hydroxylated anatase TiO2(001), with 4.7 terminal OH per nm², N atom (in C10H31N5Ta; bonded to H, 2 C and Ta) of reacted Ta(NMe2)5 (turned into C10H31N5Ta (with H from the slab, on O)), coverage 0.78 per nm² by r2SCAN+rVV10 (remark: the real surface's full reconstruction is left out; other products may be lower) → bond length N-H 1.02 Å, shortest bond length N-C 1.47 Å, longest bond length N-C 1.48 Å, bond length N-Ta 2.48 Å, height above the adsorbate-free surface's top heavy atom 2.2 Å